Q: What does r2SCAN+rVV10 give for layered hexagonal phase of AlN containing zinc at 8.33% and zirconium at 8.33% of the cation sites, constrained to stay flat (+1% biaxial strain relative to the wurtzite phase's (0001) plane, one Al₄₀Zn₄Zr₄N₄₈ SQS cell)?
A: The ECN(N) is 3.6 and the average bond distance of N to its bonded neighbors is 1.873 angstrom.

Task: estimate the r2SCAN+rVV10 result for layered hexagonal phase of AlN containing gallium at 12.5% and lanthanum at 12.5% of the cation sites, constrained to stay flat (fully relaxed, single Al₃₆Ga₆La₆N₄₈ SQS).
Answer: ECN(N) 3.7 and average bond distance of N to its bonded neighbors 1.945 angstrom